DFT results

GeS (space group Pnma), on the lattice of GeSe by rVV10 => B_0 13 GPa; vs experimental value: unstrained GeS (alpha-SnS type, Pnma): bulk modulus = 40.7 GPa